Computed values

NiF2 [Pa-3], on the lattice of PdF2 by PBEsol => maximum local spin moment 1.708 μB [experiment: unstrained NiF2 (rutile, P42/mnm): ordered moment 2 μB (for Ni)]
La2FeAlO6 [C2/m], biaxially strained by +1% in the (001) plane by optB88-vdW => maximum local spin moment 3.916 μB
RbCrTe2O8 [P-3] by LC-ωPBE => maximum local spin moment 2.829 μB
Ba2SrFeS6 [I4/m] by HSE06 => maximum local spin moment 2.961 μB